Compound & Space group & System & Theory & Calculated lowest direct bandgap [eV] & measured \\
\hline
LiF & Fm$\bar{3}$m & ε$_{biax}$ = +1% in the (111) plane, all other strains zero & DFT (PBE) & 8.380 & unstrained LiF (Fm-3m): band gap 13.7 eV (single crystal, direct) \\
rock-salt NaF & Fm-3m & at 1.5 GPa & GW (G₀W₀@PBE) & 10.89 & NaF (Fm-3m) at ambient pressure: band gap 11.5 eV \\
InAlN$_{2}$ & R3m & - & HSE06@PBE & 1.928 & Al0.5In0.5N (alloy, wurtzite, P63mc): optical gap 2.56 eV (film, sputtered on sapphire, degenerate n-type 10^20-10^21 cm-3, Burstein-Moss shifted) \\
2H-GeC & - & external pressure of 3 GPa & HSE06 hybrid DFT & 4.082 & - \\